In₆Cu₆Ca (space group Immm, no. 71), (110) surface plane
functional: r2SCAN
E_surf: 0.90 J m⁻²

SnLi₂SeS₂ (space group Cmc2₁, no. 36), (010) surface plane
functional: r²SCAN+rVV10
E_surf: 0.47 J m⁻²

BeCaSe₂ (space group I4̄2d, no. 122), (103) surface plane
functional: r2SCAN
E_surf: 0.45 J m⁻²

n = 2 Ruddlesden–Popper Ti₂Sr₃O₇, (110) surface plane
functional: r²SCAN+U
E_surf: 1.10 J m⁻²

brownmillerite-type GaMnSr₂O₅, (211) surface plane
functional: r2SCAN
remark: may be polar
E_surf: 1.27 J m⁻²

AcHg2O (space group P21/m), (10-3) surface
functional: r2SCAN
E_surf: 0.55 J m⁻²

Cs3Nd(PO4)2 (space group P21/m), (001) surface
functional: r2SCAN
E_surf: 0.36 J m⁻²

HfNb2C2 (space group R-3m), (0001) surface
functional: r2SCAN
E_surf: 2.65 J m⁻²

TcNi7 (space group Fm-3m), (100) surface
functional: r2SCAN
E_surf: 2.50 J m⁻²

AlZnTa (space group Cmcm, no. 63), (101) surface plane
functional: r2SCAN
E_surf: 2.33 J m⁻²

Ga₃CuTi₅ (space group P6₃/mcm, no. 193), (101̄0) surface plane
functional: r2SCAN
E_surf: 1.80 J m⁻²

InSc₂N (space group P6₃/mmc, no. 194), (202̄3) surface plane
functional: r2SCAN
E_surf: 1.41 J m⁻²

chalcopyrite GaAgSe₂ (space group I4̄2d, no. 122), (101) surface plane
functional: r2SCAN
E_surf: 0.36 J m⁻²

Ni₃Fe₇ (space group C2/m, no. 12), (310) surface plane
functional: r2SCAN
E_surf: 2.48 J m⁻²

Ti₂NCl₂ MXene, (0001) surface plane
functional: r²SCAN+rVV10
E_surf: 0.16 J m⁻²

Ag2ZnIn2S5 (space group C2221), (310) surface
functional: r2SCAN
E_surf: 0.46 J m⁻²